First-principles data

PBEsol run on chlorine at the coincidence-lattice interface between the (111) face of Rh and the (0001) face of Ti, Γ = 1/1.00 atoms/nm², 16:13 interface supercell, twisted by 13.9°, Ti lattice strained 1.6% and 1.6% (remark: the same calculation in r2SCAN missed its lab check; an idealized interface, with no sites tried inside the Ti; a lower, rearranged form isn't counted; the conductor would break within itself first) finished: Rice-Wang ΔW_sep per solute, solute retained on the cleaved Ti surface (< 0 embrittling) = -5.48 eV
PBEsol run on C1 (CaF2-type) NiSi₂ with Cl substituted on Ni sites at the Σ11 (113)[11̄0] symmetric tilt grain boundary, 0.72 nm² per solute atom (remark: not checked against measurements) finished: Rice-Wang ΔW_sep per solute, most favorable free-surface site on either side of the fracture (< 0 embrittling) = -3.09 eV
RPBE run on interstitial N at the coincidence interface of B20 CoSi(001) with Ru(0001), Γ = 1/0.96 atoms/nm², 5:15 interface supercell, twisted by 11.6°, Ru lattice strained 2.5% and -1.4% (remark: the same calculation in r2SCAN missed its lab check; an idealized interface, with no sites tried inside the Ru; the interface was relaxed in a higher electronic state; the host has moments that may be an artifact; the conductor would break within itself first) finished: change in Griffith work of interfacial separation per solute atom (Rice-Wang, negative if embrittling), solute on the CoSi fracture surface = -0.80 eV
r²SCAN run on B impurity at the Σ5 (310)[001] symmetric tilt grain boundary in face-centered cubic Ir, 0.94 nm² per solute atom (remark: only its sign was checked against measurements) finished: Rice-Wang ΔW_sep per solute, most favorable free-surface site on either side of the fracture (< 0 embrittling) = -0.59 eV, change in work of separation per unit area (solute at its most stable site on either fracture surface) = -0.10 J/m2